First-principles data

crystal  symmetry  system  lab value  theory  remark  result
MgPb3S2Se2  Pmm2  -  -  HSE06  -  calculated band gap 0.61 eV
ordered In₀.₂₅Al₀.₇₅P₀.₅Sb₀.₅  Cm  -  -  PBEsol  -  lowest optical phonon at the zone centre (negative if imaginary) 49.00 cm⁻¹
YRhNi  Imma  -  -  PET-OMat-S (machine-learned potential)  -  volume 16.6 Å³ per atom
MgTaIrZn  F-43m  -  -  BLYP  -  lowest optical phonon at the zone centre (negative if imaginary) 106.2 cm⁻¹
SrLaPTe  R3m  -  -  PBEsol  doubtful  static dielectric constant 19.2
ZrSi  F-43m  -  ZrSi (phase not stated): formation enthalpy -160 kJ/mol  PET-OMAD-S (machine-learned potential)  -  formation energy 0.47 eV per atom
TaAsO5  P4/nmm  -  -  HSE06  -  density 6.226 g/cm³; mean distance to the nearest neighbour 1.712 Å; lattice constant a 6.714 Å; lattice constant c 3.974 Å; mean distance from the As site to its 4 nearest neighbours 1.668 Å
BaYAgS₃  Cmcm  -  -  PBEsol  -  static dielectric constant 16.5
NbRu₂  P6̄m2  -  -  PET-OMAD-S (machine-learned potential)  -  lowest optical phonon at the zone centre (negative if imaginary) 43.01 cm⁻¹
Co₅Pt  Cmmm  -  -  PBEsol  -  net magnetic moment 1.45 μB per atom
RbBrCl₂  R3̄m  -  -  PET-MAD-S 1.6 (machine-learned potential)  -  volume 30.9 Å³ per atom
ordered InTe₀.₅S₀.₅  Pmn2₁  -  -  r²SCAN  doubtful: it relaxed to a cell whose proportions differ from the given one's by over 8%  mean electron effective mass 0.36 electron masses
ordered Cd₀.₄Hg₀.₆S₀.₆Se₀.₄  Imm2  +1.2% equibiaxial strain in (001)  -  Stillinger-Weber (force field)  -  energy relative to the unstrained cell 2.006 meV/atom; mean in-plane stress, positive in tension 1.014 GPa
Zr₅Li  P4/mmm  -  -  PBEsol  doubtful  Drude plasma energy (along c) 2.823 eV
RuBiSe  P2₁/c  -  -  PET-OMat-S (machine-learned potential)  -  volume 21.6 Å³ per atom
W₂MoGeC₄  P3m1  -0.5% equibiaxial strain in (112̄0)  -  r²SCAN  -  density of states within about 0.2 eV of the Fermi level 0.491 states/eV per atom; energy relative to the unstrained cell 0.662 meV/atom; mean in-plane stress, positive in tension -1.737 GPa
Zr₂CS MAX phase  -  +3% equibiaxial strain in (101̄0)  -  mBEEF  -  density of states within about 0.2 eV of the Fermi level 0.210 states/eV per atom
Sc₂TiSe₄  Cmmm  using the Sc₂HfSe₄ cell parameters  -  HISS  -  calculated band gap 0.00 eV
ordered Si₀.₂₅Ge₀.₇₅O₂  P2/m  -  -  PET-MAD-S 1.6 (machine-learned potential)  -  volume 8.9 Å³ per atom
double perovskite LiLa₂NbO₆  -  +0.5% equibiaxial strain in (001)  -  HISS  -  calculated smallest direct gap 5.929 eV
Ga₃AlN₃P  P3m1  -  -  HSE06  -  volume 13.2 Å³ per atom
trirutile MgBi₂O₆  -  +1% [001] uniaxial strain  -  PET-OMat-S+D3(BJ) (machine-learned potential)  -  energy relative to the unstrained cell 0.791 meV/atom; uniaxial stress, positive in tension 1.932 GPa
PdAs₂  Pnnm  -  -  r²SCAN  -  resistivity at 300 K 17.6 μΩ cm
gamma-FeSi₂  -  -  -  LDA  without LO-TO splitting  highest zone-center phonon frequency 331 cm⁻¹